Computed values

BiAsO4 (I41/a), neutral Bi vacancy, 24-atom cell by WC (remark: doubtful: the moment doesn't fit the electron count, so bands are partly filled on this k-mesh) → calculated widest gap near the Fermi level 2.743 eV, calculated gap between filled and empty levels 0.000 eV
tetragonal As1 Ba1 F1 Zn1 (No. 129) by PET-MAD-S 1.6 (machine-learned potential) → volume 21.5 Å³/atom
rhombohedral Hf1 Os1 (No. 166), Zr substituting for Hf, +2% biaxial strain in the (111) plane, 1/16 doping by DFT (PBE) → lattice constant a 4.695 Å, lattice constant c 5.557 Å, mean distance from the doped site to its 8 nearest neighbours 2.850 Å, change in volume per atom 0.085 %
PdIn (Pm-3m), (110) surface, 11.5 Å film by DFT (PBEsol) → work function 4.60 eV
rhombohedral Al1 Ga1 In2 S6 (No. 146), neutral vacancy on the S sublattice (site 2 of 2), 30-atom supercell, referenced to the pure elements by DFT (PBE) (remark: doubtful: it includes the strain energy of another functional's geometry) → defect formation energy 1.58 eV
monoclinic ordered PdSi₀.₇₅Ge₀.₂₅ (No. 6) by DFT (PBEsol) → density 8.116 g/cm³, mean distance to the nearest neighbour 2.445 Å, lattice constant a 5.642 Å, lattice constant b 3.445 Å, lattice constant c 6.133 Å, β of the conventional cell 90.04 °
orthorhombic Ir1 Si2 Ti1 (No. 26), neutral vacancy on the Si sublattice (next to 4 Ir, 2 Si and 3 Ti), 32-atom supercell, referenced to the pure elements by DFT (PBEsol) → defect formation energy 0.69 eV
triclinic ordered Ge₀.₆₂₅Si₀.₃₇₅ (No. 1), neutral Si-on-Ge antisite (site 7 of 10), supercell size: 32 atoms by DFT (PBE) → mean outward shift of the defect site's first shell of neighbours -0.039 Å, largest shift of a host atom 0.050 Å
orthorhombic Ge4 Pb1 Si2 Sn1 (No. 42) by DFT (PBEsol) → energy of formation 0.15 eV/atom
CaAl2Si2-type BaCd₂As₂(101̄1), 6.9 Å slab by r2SCAN meta-GGA → mean distance to the nearest neighbour 2.744 Å, distance between the film's outermost nuclei 6.466 Å, shortest distance between two atoms 2.588 Å
trigonal ordered MoS₀.₇₅Se₁.₂₅ (No. 156), neutral S interstitial, supercell size: 36 atoms by r2SCAN+D3(BJ) → largest shift of a host atom 1.514 Å
rhombohedral C1 Hf5 N4 (No. 166) by PET-OMAD-S (machine-learned potential) → bulk modulus 258 GPa
InGa2Sb3 (Cm), (010) surface, 6.7 Å film by DFT (PBEsol) → ionization energy 4.53 eV
GaAlN2 (Cm), neutral Ga vacancy (site 1 of 3), 24-atom cell by DFT (PBEsol) (remark: doubtful: the moment doesn't fit the electron count, so bands are partly filled on this k-mesh) → net spin moment of the cell 1.341 μB, largest spin moment on one atom 0.439 μB
α-NaHg(001), 8.0 Å slab by SevenNet-0 (machine-learned potential) (remark: doubtful) → surface energy 0.20 J/m2
orthorhombic C3 Ge2 Si3 (No. 35) by DFT (PBE) → mean distance from Ge to its 4 nearest neighbours 2.117 Å
monoclinic ordered PbS₀.₄Se₀.₆ (No. 12) by r2SCAN+rVV10 (remark: doubtful: it includes the strain energy of another functional's geometry) → energy of formation -0.69 eV/atom
InCu2Sb (P-6m2) by PET-OMat-S (machine-learned potential) → lowest optical phonon at the zone centre (negative if imaginary) 107.7 cm⁻¹
triclinic Ga5 In1 P6 (No. 1), neutral vacancy on the P sublattice (site 3 of 6), 24-atom supercell, referenced to the pure elements by DFT (PBE) → defect formation energy 2.91 eV
tetragonal Co6 Fe6 Ni1 Pt1 (No. 99), Ru substituting for Co (site 4 of 6), 8.33% Ru doping by r2SCAN meta-GGA → density of states within about 0.4 eV of the Fermi level 0.587 states/eV per atom, spin polarisation near the Fermi level -44.08 %, net spin moment of the cell 59.64 μB, largest spin moment on one atom 3.113 μB
hexagonal ordered Ta₀.₅Nb₀.₅C (No. 187), vanadium substituting for Nb, site fraction 1/8 by DFT (PBE) → density of states within about 0.4 eV of the Fermi level 0.412 states/eV per atom
MgZnO2 (P3m1), neutral O vacancy (next to 3 Mg and 1 Zn), 32-atom cell by DFT (PBEsol) → mean outward shift of the defect site's first shell of neighbours -0.078 Å, largest shift of a host atom 0.302 Å
orthorhombic ordered InSe₀.₅S₀.₅(100) (No. 31), 6.1 Å slab by DFT-LDA (remark: doubtful: it includes the strain energy of another functional's geometry) → surface energy 0.69 J/m2
zircon-type ThSiO₄(110), 5.0 Å slab by r2SCAN+D3(BJ)-ATM → electron affinity 2.69 eV
Bi1 Lu1, (001) thin film, t ≈ 12 Å, outermost Bi atoms replaced with P by DFT (PBEsol) → calculated band gap 0.00 eV
chalcopyrite MgSiAs₂, neutral Si-on-Mg antisite, 32-atom supercell, referenced to the pure elements by WC (remark: doubtful: it includes the strain energy of another functional's geometry) → defect formation energy 2.51 eV
Cd1 Te1, (110) thin film, with a thickness of about 14 Å by HSE06@PBE → calculated smallest direct gap 1.960 eV
Ag (Fm-3m), (111) surface, 7.2 Å film by DFT (PBE) → work function 4.59 eV; vs experiment: work function = 4.5 eV (single crystal, (111) face, 298 K, UPS secondary electron cutoff)
orthorhombic Hg1 Se1 Te2 Zn2 (No. 44) by DFT (PBEsol) (remark: doubtful: the gap is so narrow that the bands may be inverted) → mean electron mass 0.03 m_e
zinc blende BP(110), 20.8 Å slab by HSE06 hybrid DFT → electron affinity 4.79 eV
wurtzite MgO, neutral vacancy on the Mg sublattice, supercell size: 48 atoms by DFT (PBEsol) → calculated widest gap near the Fermi level 3.142 eV, calculated gap between filled and empty levels 0.000 eV; vs experiment: undoped MgO (Fm-3m): band gap = 7.83 eV
hexagonal Cu3 Sn1 (No. 194), Cd substituting for Sn, site fraction 1/6 by DFT-LDA → density of states within about 0.4 eV of the Fermi level 0.285 states/eV per atom